Calculated properties

* BaMnP$_2$S$_8$ (space group #147): PBEsol+U maximum atom-resolved spin moment 3.762 μB